ceric oxide (Fm-3m), fluorite-type structure, in shear on (001) along [100], other stresses relaxed by r2SCAN (remark: past the first instability in r2SCAN) => d_min(Ce–O) at peak stress (neighbor pairs of the unstrained lattice) 2.18 Å, length of the longest original Ce–O bond at the stress maximum 2.82 Å, minimum O–O distance at maximum stress among atoms that are neighbors in the unstrained crystal 2.72 Å, maximum O-O distance at maximum stress among pairs that are neighbors at zero strain 3.14 Å
beta-gallium sesquioxide, H(i)–O(i) pair, net spin 1 μB at charge 0 and 0 μB at charge -1, in a metastable form at charge 0 by DD-r2SCAN (remark: one charge is never the lowest (negative U)) => (0/1-) thermodynamic transition level above the valence band edge 2.45 eV, (0/1-) thermodynamic transition level below the conduction band edge 3.09 eV
copper dialuminide (I4/mcm), pair of substitutional silicon (replacing copper) and interstitial carbon atoms, θ phase structure, 96-site supercell, 3.22 Å apart, sharing no host neighbours, C beside 4 Al by PBEsol on rescaled r2SCAN geometries (remark: not checked against measurements; the lone Si has another site of nearly the same energy; may not be converged with the k-mesh) => binding energy Eb (positive values indicate an attractive interaction) 0.003 eV
In-Ga-Zn oxide (amorphous, 3:2:1 metal atomic ratio), O atom (bonded to 1 In, 1 Ga and 1 Zn; 2.72 Å from the defect) at an O vacancy (charge 0; the missing O was bonded to 1 In, 2 Ga and 1 Zn; nearest metals In at 1.6 Å, Ga at 1.6 Å, Ga at 2.7 Å, Zn at 3.1 Å and Ga at 3.2 Å) by LAK on r2SCAN geometries (remark: such values missed their lab check; a learned potential made the glass; the structure isn't a minimum in HSE06) => electric quadrupole coupling constant C_Q of the O-17 nucleus 5.34 MHz
chlorine-modified amorphous Al2O3 (bare starting surface, 5.4 substitutions/nm², each replacing one O with 2 Cl), 1.11 nm² cell by HSE06//r2SCAN+rVV10 (remark: a rebuilt layer, which a real surface needn't reach; one patch of a glass that a learned potential made) => vacuum level offset between the modified and unmodified surfaces (modified minus unmodified), referenced to the bulk-like region of the slab 1.60 eV
amorphous SiO2 (low density), one NO molecule by PBE0-D3(BJ) on r2SCAN+rVV10 geometries (remark: not checked against measurements; the glass is a bond-switching model; the search can miss sites where the gas takes an electron or reacts) => energy of solution at the energetically preferred site (w.r.t. the free gas, negative means bound, median of 5 model cells) -0.26 eV
2H polytype of MoSe2 (P63/mmc) with antimony replacing 6.25% of the selenium (2.0×10²¹ dopant atoms per cm³), bulk layered crystal, periodic array of neutral dopants, at the undoped r2SCAN+rVV10 lattice, no spin-orbit coupling by r2SCAN on r2SCAN+rVV10 geometries (remark: not checked against measurements) => ΔE on doping of the lowest split CBM level (minority spin) 0.038 eV, spectral weight of the lowest minority-spin CBM-derived level 86 %, shift of the second-lowest minority-spin CBM-derived level upon doping 0.178 eV, spectral weight of the second-lowest-energy component of the split conduction band minimum in the minority-spin channel 8 %
Ga on Ni's site in amorphous Ni55W45, mean over sites by r2SCAN (remark: this method missed its lab check; a learned potential made the glass; some hops end in hardly any well; only 2 sites gave a value; sites were chosen for an easy hop of the host's atom) => activation energy of the vacancy hop relative to that of Ni itself (difference in barriers minus vacancy binding) -0.21 eV
one H atom on substrate-free graphene with a hexagonal six-vacancy cluster and O_C substitutions at its 6 rim sites, where it lands by RPBE-D3(0) on r2SCAN+rVV10 geometries => net spin magnetisation 1 Bohr magnetons
AlTi2C (P6_3/mmc), Bi-on-Al substitution by r2SCAN => q_Bader(Bi) -1.21 e, magnetic moment on the Bi atom 0 Bohr magnetons, V_rel 6.1 Å3, nearest Bi–Ti separation 2.91 Å, nearest Bi–Al separation 3.21 Å
elementary step AlH(CH3)2* → AlH(CH3)* + CH3* on Al3Sc(111) (Al/Sc termination) precovered with 5.2 I per nm², 1.16 nm² cell by r2SCAN+rVV10//rev-vdW-DF2 (remark: the same calculation in rev-vdW-DF2 missed its lab check on clean surfaces' barriers; only an estimate, as no saddle converged; it binds differently on the clean surface) => coverage-induced shift of the transition-state energy from its clean-surface value, both relative to the gas phase 0.75 eV
antipolar Pbca phase of HfO2 with Sc substituted on 12.5% of the cation sites and 3.12% of the O sites vacant for charge compensation, clamped to the polar phase's (001) plane at -2% biaxial strain, in its own lowest orientation, one quasi-random Hf28Sc4O62 cell by HSE06 on r2SCAN+rVV10 geometries (remark: not checked against measurements) => highest occupied level relative to that of the polar Pca2_1 film, aligned at the anions -0.16 eV, conduction-band-minimum shift from the polar Pca21 film's value, anion-aligned -0.20 eV
In on Si's site with added H near the interface of pseudomorphic Si0.75Ge0.25 on Si(001), 3.4 Å into the Si from interface 1 by r2SCAN (remark: one site in one model; a metastable level in HSE06; the passivant doesn't stay bonded at the defect; the same calculation in HSE06 missed its lab check) => (-1/-2) charge transition level above the VBM of Si0.75Ge0.25 0.34 eV
gallium monophosphide, Vac(P)–H(i) pair, charge 0, C2v symmetry, atom: the defect's H, with 2 Ga as neighbours by r2SCAN (remark: the cell may be too small; may depend on the cell's size and k-points) => bond angle θ(Ga-H-Ga) 160 °
amorphous In-Ga oxide (In:Ga = 3:1), O atom (bonded to 4 In; to 3 In without the defect; 3.63 Å from the defect) at interstitial H (charge -1; as H on metal; nearest metals Ga at 1.6 Å, In at 2.4 Å, In at 3.1 Å, In at 3.3 Å and Ga at 3.6 Å) by HSE06 on r2SCAN geometries (remark: such values missed their lab check; a learned potential made the glass; usually not the lowest form at this charge; includes a lasting rearrangement of the glass) => electric quadrupole coupling constant C_Q of the O-17 nucleus 2.92 MHz
clean MgO(100) surface, ligand transfer O* + SOBr2 → O-SOBr* + Br*, which hands Br to a top Mg atom (originally bonded to 5 O), 1.41 nm² cell by transition-state theory on RPBE//r2SCAN+rVV10 (remark: not checked against measurements; the ligand ends on another atom) => log10(rate/s⁻¹) per free site, from the gas at 1 Torr and 350 °C -2.2, log10 of the kinetic constant in s⁻¹ for the adsorbed molecule passing over the barrier at 150 °C 6.7, log10 of the kinetic constant in s⁻¹ for the adsorbed molecule passing over the barrier at 250 °C 7.8, log10 of the kinetic constant in s⁻¹ for the adsorbed molecule passing over the barrier at 350 °C 8.6
aqueous conversion of [WO(C4H4O6)(OH)(H2O)] (distorted square pyramidal, doublet, ligand bound by 1 alcohol O and 1 carboxyl O, protonated at alcohol O and carboxyl O) to [W(C4H4O6)(OH)3(H2O)] (octahedral, doublet, ligand bound by 1 alcohol O and 1 carboxyl O, protonated at alcohol O and carboxyl O), balanced by liquid water; ligand, in any protonation state: L-tartrate by PBE0-D3(BJ)/SMD//B3LYP-D4 with no outer waters (remark: not checked against measurements) => standard Gibbs free energy change at 25 °C 19.1 kJ/mol
hafnium(IV) oxide (Pca21), Y(Hf)–Vac(O) pair, charge 0, spin 1/2, on the O site with 3 Hf at a mean 2.10 Å, about C1 symmetry, nucleus: Y with 7 O at 2.21 to 3.01 Å, part of the defect, 3.79 Å from the atom with the most spin by DD-PBE0 on HSE06 geometries (remark: the electron may be partly the host's own) => net unpaired spin inside the atomic Voronoi polyhedron 0.204 electrons
aluminium nitride, O(N)–Ti(Al) pair, in its lowest form at each charge by HSE06 (remark: not checked against measurements) => (1+/0) thermodynamic transition level above the valence band edge 4.04 eV, ∂(ε(+1/0) − E_VBM)/∂P 12 meV/GPa, linear pressure coefficient of E_CBM − ε(+1/0) 31 meV/GPa
zirconium disilicide (Cmcm), freestanding (010) thin film (t = 1.73 nm), 11 atomic layers, both faces Si-terminated and cut 2.14 Å above the next Zr layer, 300 K, current along [001] by r2SCAN (remark: not checked against measurements) => ballistic conductance per unit width 12.1 G₀/nm, conductance per unit cross-section in the ballistic limit 0.539 ×10¹⁵ S/m², area-normalized ballistic conductance relative to bulk 1.44, (σ/τ)/(σ/τ)_bulk at equal constant τ 1.20
CH3CH(CH3)OH* → CH3CH(CH3)O* + H* on Mo(110) precovered with 5.3 Br/nm², 1.12 nm² cell by harmonic transition-state theory on r2SCAN+rVV10//rev-vdW-DF2 (remark: the same calculation in rev-vdW-DF2 missed its lab check on clean surfaces' barriers; the layer rearranges into a higher form than its reference, and a lower one may exist; may be too fast, as any rise to the separated fragments isn't counted) => log10 kf(200 °C) in s⁻¹ 9.9, log10 kf(300 °C) in s⁻¹ 10.5, log10 kf(400 °C) in s⁻¹ 11.0
reaction TiCpCl3* → Ti(cyclo[CCHCHCHCH])Cl3* + H* on Al-terminated γ-TiAl(110) precovered with 7.3 CH3 per nm², 1.37 nm² cell by optB88-vdW//rev-vdW-DF2 (remark: the same calculation in rev-vdW-DF2 missed its lab check on clean surfaces' barriers; the barrier may be too high, as the path starts above the reactants' lowest state; the surface itself rearranges; counts from the reactant's rearranged layer; the top may be too high, as its layer is in a higher form than the reactant's; a lower path, on which other bonds change too, may exist) => transition-state level on the energy profile, with the gas-phase reactant as zero 1.68 eV, coverage-induced shift of the transition-state energy from its clean-surface value, both relative to the gas phase 1.57 eV
aqueous-phase Si–N bond cleavage by H2O in the silicon nitride model cluster Si(OH)3-NHSiH3, no further explicit waters, etchant at 1 mol/L, direct path with no adduct by PBE0-D3(BJ)/SMD//B3LYP-D4 (remark: this method missed its lab check; the change with temperature is unreliable; ωB97M-V's Si-N barriers are far below those from measured etch rates) => log10 k (Eyring, per bond, k in s⁻¹, 80 °C, pure water) -6.9, log10 k (Eyring, per bond, k in s⁻¹, 160 °C, pure water) -4.0
amorphous In-Ga oxide (In:Ga = 2:1), O atom (bonded to 3 In and 1 Ga; 3.71 Å from the defect) at interstitial H (charge -1; as a hydroxyl; nearest metals In at 2.8 Å, In at 2.8 Å, In at 3.0 Å, In at 3.0 Å and In at 3.2 Å) by r2SCAN (remark: such values missed their lab check; a learned potential made the glass; metals trap two of the electrons, and in HSE06 such forms are almost never as stable as charge +1; includes a lasting rearrangement of the glass) => electric quadrupole coupling constant C_Q of the O-17 nucleus 1.35 MHz, electric field gradient asymmetry parameter 0.64
elemental silicon, Cr(i), charge +1, 5 unpaired electrons by PBEsol (partly with r2SCAN force constants) + T-matrix (remark: not checked against measurements; leaves out scattering by the defect's spin or reorientation) => lowest-lying phonon scattering resonance frequency, phase-shift derived, sharp or broad 6.3 THz
4H-carborundum (P63mc), Mg(Si)–F(i) pair, 4H polytype, charge +1, spin 1, on the quasi-cubic site of Si, about Cs symmetry, nucleus: C with 3 Si at 1.83 to 1.85 Å and 1 Mg at 2.03 Å, 3.59 Å from the atom with the most spin by r2SCAN on HSE06 geometries (remark: in a test radical the isotropic part was over 25% off the all-electron value) => carbon-13 contact hyperfine coupling 15.3 MHz, anisotropic ¹³C HFC A_aniso (A∥ = A_iso + 2A_aniso) 10.9 MHz
AlOs (Pm-3m), Li(Os) by RPBE on r2SCAN geometries (remark: not checked against measurements) => solution energy of Li relative to bulk Li and bulk Os 0.32 eV
near-interface V_O, amorphous Al2O3 on 1L WSe2, 1.7 Å into the amorphous Al2O3 from interface 1, total charge 0, reaction: the O vacancy + H2 → 2 H on its cations by RPBE + transition-state theory with a kT/h prefactor (remark: one path at one site in one model; may include a change elsewhere in the stack; not checked against measurements) => log10 of the forward rate constant (s⁻¹) from the ZPE-corrected barrier at 125 °C 2.6, log10 of the forward rate constant (s⁻¹) from the ZPE-corrected barrier at 400 °C 7.1, log10(k_rev/s⁻¹) with zero-point energy correction at 125 °C -7.5, log10(k_rev/s⁻¹) with zero-point energy correction at 400 °C 1.1
dissociation of adsorbed N2 into 2 adsorbed N atoms on Rh(100) by harmonic transition-state theory on RPBE//rev-vdW-DF2 => log10 kf(200 °C) in s⁻¹ -0.7, log10 kf(300 °C) in s⁻¹ 1.7, log10 kf(400 °C) in s⁻¹ 3.4, log10 kb (s⁻¹ per site, unit coverages) at 300 °C -2.2, log10 γ at 300 °C, γ = reaction probability per gas-surface collision -16.0
gaseous AlH(NCO), name: hydrido(isocyanato)aluminium by G0W0@ωB97X-D3(BJ)//ωB97X-D3(BJ) (remark: not checked against measurements) => IE of occupied level 1, numbered from the top with degenerate levels merged 8.5 eV, IE of occupied level 2, numbered from the top with degenerate levels merged 11.4 eV, IE of occupied level 3, numbered from the top with degenerate levels merged 11.7 eV, IE of occupied level 4, numbered from the top with degenerate levels merged 12.6 eV, IE of occupied level 5, numbered from the top with degenerate levels merged 13.3 eV, IE of occupied level 6, numbered from the top with degenerate levels merged 15.9 eV
the reaction SiH3Cl* → SiH3* + Cl* on Si-terminated NiSi2(111) precovered with 7.8 CO per nm², 1.15 nm² cell by harmonic transition-state theory on RPBE//rev-vdW-DF2 (remark: the surface itself rearranges; the layer rearranges into a lower form than its reference; an adsorbed state may be short-lived; the layer has a lower arrangement that the search missed; counts from the reactant's rearranged layer; the top may be too high, as its layer is in a higher form than the reactant's; the layer is metastable; the reactant is unbound in this method, so this means little) => log10 kf(200 °C) in s⁻¹ -1.3, log10 kf(300 °C) in s⁻¹ 1.0, log10 kf(400 °C) in s⁻¹ 2.5
bond scission in MoI3* yielding MoI2* + I* on hexagonal MoSi2(10-11) terminated by Si atoms by optB88-vdW//rev-vdW-DF2 (remark: this method puts whole depositions too far uphill; the surface itself rearranges) => ΔrE for separately adsorbed species -0.37 eV